Simulation summary

When an O atom (in CHO; bonded to C, and to Si of the surface) of reacted HCOOH (split into OH (on Si) and CHO (on Co and Si)) on clean CoSi₂(111) with the surface stacking sequence Si/Co/Si (adsorbate coverage of 0.91 per nm²) is calculated with r2SCAN ΔSCF on r2SCAN+rVV10 geometries (remark: not checked against measurements; other products may be lower), the O 1s core-electron binding energy shift (ΔCEBE) relative to O bound to C in an isolated HCOOH molecule once the adsorbate-free substrate's work function is added is -1.87 eV, the initial-state contribution to the O 1s core-level shift relative to O bonded to C in gas-phase HCOOH, with the work function of the adsorbate-free surface added is 2.19 eV and the final-state component ΔE_final of the O 1s shift from O bonded to C in HCOOH gas, after addition of the work function of the surface without adsorbate is -4.06 eV.

We ran B2GP-PLYP-D3(BJ)//ωB97X-D3(BJ) on gaseous MoHF3 (name: trifluorohydridomolybdenum) (remark: the singlet is spin-contaminated, so the true gap is probably about twice this) and found that its electronic energy difference (singlet minus triplet) is 0.43 eV.

We ran r2SCAN-D4//PBE0-D3(BJ) on the gas-phase reaction Ga(hfac)3 → Ga(hfac)2 + hfac (hfac: hexafluoroacetylacetonato) (remark: not checked against measurements) and found that its bond dissociation enthalpy (BDE) at 298 K is 375.8 kJ mol⁻¹.

We ran HSE06 hybrid DFT on N on O's site next to interstitial H in HfSiO4 (I41/amd) (charge -1, spin 1/2, about C1 symmetry, nucleus: O with 1 Si at 1.60 Å and 2 Hf at 2.18 to 2.22 Å, 2.18 Å from the atom with the most spin) (remark: this charge is never the stable one) and found that its isotropic hyperfine parameter a for ¹⁷O is 7.62 MHz, its electron–nuclear dipolar coupling constant T for ¹⁷O (A∥ = A_iso + 2T) is -1.75 MHz, its net unpaired spin inside the atomic Voronoi polyhedron is 0.044 electrons and its site-projected net spin of s character (PAW sphere) is -0.001 electrons.

When an O atom (neighbours Ga at 1.91 Å (which has 5 O), In at 2.22 Å (5 O), In at 2.24 Å (5 O), In at 2.26 Å (5 O); 2.45 Å from the defect) at an O vacancy holding one H (charge +1; as H on metal; the missing O was bonded to 3 In and 1 Ga; nearest metals Ga at 1.9 Å, In at 2.5 Å, In at 2.5 Å, In at 2.6 Å and Ga at 3.3 Å) in amorphous InGaZnO4 of low density (5.53 g/cm³) is calculated with LAK on r2SCAN geometries (remark: such values missed their lab check; a learned potential made the glass; the sign means little, as η is near 1), the ¹⁷O C_Q is 1.06 MHz and the asymmetry parameter η of the electric field gradient tensor is 0.86.

We ran PBE0-D3(BJ)//ωB97X-D3(BJ) on the gas-phase ion-pair formation e⁻ + Zn(NEtMe) → Zn⁺ + NEtMe⁻ + e⁻ (remark: not checked against measurements) and found that its thermochemical threshold at 0 K is 9.18 eV.

We ran B3LYP-D4/C-PCM on the third transition state for H₃PO₄-assisted hydrolysis of the Si–N bond in the silicon nitride cluster model Si(OH)₂F-NHSiH₃ in aqueous solution (3 further explicit waters, etchant at 1 mol/L, associative path; at this point: H transfer) and found that its Si-N bond distance (bond to the leaving group) is 1.867 Å and its magnitude of the imaginary vibrational frequency is 539 1/cm.

We ran r2SCAN with spin–orbit coupling on orthorhombic Ru₃La₂Ge₅ (Ibam, no. 72) (r2SCAN cell and atomic positions, with b > a > c) and found that its a-axis ρ₀λ figure of merit in the constant-mean-free-path approximation is 81.8 ×10⁻¹⁶ Ω m², its ρλ along the b axis at constant λ is 142 ×10⁻¹⁶ Ω m², its resistivity–mean free path product for transport along c, constant-λ approximation is 56.5 ×10⁻¹⁶ Ω m² and its ρ×λ figure of merit (constant mean free path, from the isotropic average of the conductivity tensor) is 81.1 ×10⁻¹⁶ Ω m².

When a parallel bilayer of HfS2 on H-MoTe2 sliding from AbA BcA to AbA CaB stacking (stacking sequence read from the bottom up, capital letters denote anions, lattice-matched by strain) is calculated with optB86b-vdW (remark: not checked against measurements; rough, as the gap is nearly or fully closed), the change in the electrostatic potential jump, upper minus lower vacuum is 8.1 mV and the switchable vertical polarization in 2D (half the absolute difference in areal dipole density between the two states) is 0.036 pC/m.

We ran HSE06-D3(BJ)//r2SCAN+rVV10 on the reaction Mo(CO)6 → Mo(CO)5* + CO at a full inhibitor layer of ethanol (bound by EtOH + OH* → C2H5O* + H2O; 5.4 per nm²), less one molecule per cell, on a-Al₂O₃ with an OH site density of 7.2 sites/nm² (1.11 nm² surface unit cell) (remark: not checked against measurements; an unconfirmed saddle; one patch of a glass that a learned potential made; the slab has a lower form) and found that its saddle-point energy relative to the isolated reactants is 2.60 eV and its activation energy from the adsorbed state is 3.40 eV.

We ran r2SCAN meta-GGA on hexagonal TaN (P6̄m2, no. 187) (WC-type phase, preloaded to 2 GPa in hydrostatic tension, then stretched along [21̄1̄0], other stresses kept at their preload values, stress and strain measured from the preloaded state) and found that its length of the most stretched Ta–N bond at 27.5% tensile strain is 2.455 Å and its length of the most stretched Ta–N bond at 30% tensile strain is 2.456 Å.

When the gas-phase dissociation Si(OH)(OEt)⁺ → Si(OH)⁺ + OEt is calculated with ωB97M-V//ωB97X-D3(BJ) (remark: not checked against measurements; a structure keeps a stray imaginary mode), the reaction energy for dissociation at 0 K is 2.53 eV.